Computed values

VCr<sub>3</sub>Se<sub>3</sub>S<sub>3</sub> (space group P1) | r²SCAN (remark: not the ground state) | density 4.723 g/cm³ | mean distance to the nearest neighbour 2.441 Å | lattice constant a 6.174 Å | lattice constant b 6.189 Å | lattice constant c 6.604 Å | mean distance from Se to its 4 nearest neighbours 2.538 Å
Pd<sub>3</sub>Cu<sub>5</sub> (space group Cmmm), +0.8% uniaxial strain along [001] | MEAM (force field) | volume 12.4 Å³ per atom